DD-PBE0 on HSE06 geometries run on bixbyite In2O3 (Ia-3), Mo on In's site next to interstitial O, charge 0, spin 1/2, on the In site with 6 O at a mean 2.19 Å, about C1 symmetry, nucleus: In with 6 O at 2.12 to 2.22 Å, 3.66 Å from the atom with the most spin finished: indium-115 quadrupole coupling constant eQV_zz/h = 226 MHz, local spin population from Voronoi analysis = 0.003 electrons